Computed values

According to RPBE, tetragonal ReV$_2$LiO$_9$ in P4/n (compare: mixture) has a volume V from the Hammer–Hansen–Nørskov functional (RPBE) of 20.90 Å³/atom and an energy of formation E$_f$ at the RPBE level of -2.028 eV per atom.

At the r²SCAN+rVV10 level, SnS2 in P-31c shows a volumetric mass density of 4.15 g/cm^3, a ΔE vs. competing phases of 14 meV/atom and a cohesion energy of 3.71 eV per atom. Experiment gives SnS2 (P-3m1) a cohesive energy of 3.49 eV per atom (heats of formation). Experiment gives SnS2 (berndtite, P-3m1) a density of 4.5 g/cm³ (synthetic).

According to r2SCAN, orthorhombic RhYGe$_2$ in Immm has a net magnetization of 0.0 Bohr magnetons per atom.

At the r²SCAN+rVV10 level, LiY3SiS7 in P63 shows a volumetric mass density of 3.69 g/cm^3 and a cohesion energy of 5.36 eV per atom.

According to r2SCAN, monoclinic NaSbO$_2$ in C2/m has a net magnetization of 0.0 Bohr magnetons per atom.

According to r²SCAN+rVV10, orthorhombic PbTlTe$_2$Cl$_2$ in Cmcm has an E$_{form}$ of -0.8 eV per atom.

According to r2SCAN, zinc-blende CuCl in F$\bar{4}$3m has a high-frequency dielectric constant ε$_∞$ (r2SCAN) of 4.50. In experiments on CuCl (F-43m), the electronic permittivity is 3.7.

At the r2SCAN level, Tm4RhHg3 in Im-3m shows a volumetric mass density of 12.62 g/cm^3, a ΔE vs. competing phases of 45 meV/atom and a DOS(E$_F$) of 0.51 per eV per atom.